RPBE//rev-vdW-DF2 gives the elementary step CH3C(CH)CHC(CH3)CH2O* + O* → CH3C(C)CHC(CH3)CH2O* + OH* on Ru(10-11) an activation barrier from the separately adsorbed reactants of 1.26 eV.
RPBE//rev-vdW-DF2 predicts that the step MoF6* + H* → MoF5* + HF* on Mo(321) with a preadsorbed H coverage of 10.8 nm⁻² (surface cell area 1.11 nm²) (remark: an adsorbed state may be short-lived; a ligand has nearly left the adsorbed molecule; the barrier may be too low, as DFT didn't follow the whole path; only an estimate, as no saddle converged) has an activation barrier from the separately adsorbed reactants of 1.53 eV.
rev-vdW-DF2 gives the reaction Ir(Cp)* + O* → Ir(cyclo[CCHCHCHCH])* + OH* on Ir(211) (remark: this method missed its lab check) an activation barrier from the separately adsorbed reactants of 1.16 eV.
rev-vdW-DF2 predicts that the Langmuir–Hinshelwood step RhF6* + BH2* → RhF5* + BH2F* on Rh(111) (remark: this method missed its lab check; further bonds break past the saddle) has an activation barrier from the separately adsorbed reactants of 0.38 eV.